DFT results

Within rMS-RPBEl, Ni4RhTa [F-43m] is found to have a volume of 12 Å³/atom.

InMgCa2O [P4/mmm] was studied in SevenNet-0 (machine-learned potential) (remark: doubtful: it relaxed to a cell whose proportions differ from the given one's by over 8%), where its volume equals 21 Å³/atom.

Al2AuCuSe4 [I-4] was studied in WC, where its volume equals 23 Å³/atom.

Within BEEF-vdW, AlCuPtRu [Pmmm] is found to have a volume of 14 Å³/atom.